DFT results

| Formula | Theory | Remark | Hydrostatic pressure [GPa] |
|---|---|---|---|
| amorphous C-B-N (26 at.% B and 9 at.% N, balance C, 2.812 g/cm3) | r2SCAN+rVV10 | a learned potential made the glass | 13 |